First-principles data

With r2SCAN meta-GGA, we obtain for Ni$_{3}$Si [Pm$\bar{3}$m] (L1_2 phase, under uniaxial tensile stress along [100]) (remark: run without spin, though a magnetic state lies lower at the highest stress) an interatomic distance for the most elongated Ni–Ni neighbor pair under 0% tensile strain of 2.448 Å, an interatomic distance for the most elongated Ni–Ni neighbor pair under 1% tensile strain of 2.457 Å and an interatomic distance for the most elongated Ni–Ni neighbor pair under 2.5% tensile strain of 2.470 Å.